Computed values

Compound & Case & Theory & Remark & Zn 2p binding energy relative to the average for zinc in the defect-free film [eV] \\
\hline
amorphous In-Ga-Zn oxide (In:Ga:Zn = 5:1:6) & Zn atom (neighbours O at 1.95, 2.01, 2.08, 2.09 and 2.33 Å; nearest metal Zn at 2.83 Å; 3.82 Å from the defect) at interstitial H (charge +1; as a hydroxyl; nearest metals In at 2.6 Å, Zn at 2.7 Å, In at 2.8 Å, In at 2.8 Å and Ga at 2.9 Å) & HSE06 ΔSCF on r2SCAN geometries & not checked against measurements; a learned potential made the glass; without the cell's charged background, about 0.2 eV higher per unit of positive charge & 0.16 \\